First-principles data

With DD-PBE0, we obtain for oxygen vacancy occupied by two hydrogen atoms in low-density amorphous InGaZnO4 (4.75 g/cm³) (remark: a learned potential made the glass; not checked against measurements; a larger cell would probably lower r2SCAN's barrier at some sites) a standard deviation among sites of the lowest energy barrier for two metal-bonded hydrogen atoms to combine into H2 in a single hop (charge 0) of 0.29 eV and an RMS deviation from the site average of the lowest one-jump barrier in charge state 0, from two M–H to one M–H and one OH (M = metal) of 0.46 eV.

Calculations on the gas-phase reaction SiH2(NEt2)2 → SiH(NEt2) + HNEt2 with CCSD(T)//PBE0-D3(BJ) (remark: not checked against measurements) yield a reaction enthalpy at 298 K of 203.2 kJ/mol.

With scalar-relativistic r²SCAN, we obtain for a free pair of neutral argon and tantalum atoms (spin-polarized (unrestricted), lowest state found) a spin-squared expectation value ⟨S²⟩ at 2.2 Å of 8.76, a spin-squared expectation value ⟨S²⟩ at 2.4 Å of 3.79, a spin-squared expectation value ⟨S²⟩ at 2.6 Å of 3.79, a spin-squared expectation value ⟨S²⟩ at 2.8 Å of 3.80, a spin-squared expectation value ⟨S²⟩ at 3 Å of 3.80 and a spin-squared expectation value ⟨S²⟩ at 3.25 Å of 3.80.

Calculations on one Ne atom in a-C:H with 36 at.% H (modeled as C96H54) (at the bottleneck of a single glass model, 26-ring of C atoms, centered 1.43 Å from the nearest atom of the undeformed glass, closest gas–glass pair Ne–H at 1.92 Å) with PBE0-D3(BJ) on r²SCAN+rVV10 geometries (remark: not checked against measurements; the glass is a bond-switching model) yield a bottleneck energy of the easiest permeation path through the glass, relative to the permeant in vacuum of 1.06 eV and an Ea for diffusion (highest transition state on the easiest route through the glass vs. the most stable site) of 1.15 eV.